DFT results

Task: estimate the ωB97M-V/SMD//B3LYP-D4 result for the solution-phase oxidation by HO2⁻ of the Si–Sn linkage in SiF3–SnH3 (a cluster mimicking SiGeSn, with water as solvent) (3 further explicit waters, etchant at 1 mol/L, multistep oxidation) (remark: this method missed its lab check).
Answer: implicit-solvent correction to the activation free energy at 25 °C -32.4 kJ mol⁻¹, ZPE part of the Gibbs barrier (25 °C) -6.3 kJ mol⁻¹, thermal enthalpy term ΔH‡_therm of the Gibbs energy of activation at 25 °C 1.2 kJ mol⁻¹ and -TΔS term in the Gibbs free energy barrier at 25 °C 0.5 kJ mol⁻¹

Task: estimate the ωB97M-V/SMD//B3LYP-D4 result for the wet-etch step in which HCl(aq) cleaves the Ga-O bond of Ga(OH)2(H2O)-OZn(OH)(H2O)2 (a cluster standing in for IGZO, ITO or another oxide of In, Ga, Zn or Sn) (3 further explicit waters, etchant at 1 mol/L, its parts already together, a path on which the metal first binds the new group) (remark: this method missed its lab check; the metal has fewer neighbors than in many solids, so may react far more easily than its film; the metal may hold too few waters; ωB97M-V's barriers on metals are below measured ones; forms with a further bridge, which can be much lower, were left out).
Answer: implicit-solvent correction to the activation free energy at 25 °C -12.6 kJ mol⁻¹, ZPE part of the Gibbs barrier (25 °C) -4.1 kJ mol⁻¹, thermal enthalpy term ΔH‡_therm of the Gibbs energy of activation at 25 °C -1.4 kJ mol⁻¹ and -TΔS term in the Gibbs free energy barrier at 25 °C 2.0 kJ mol⁻¹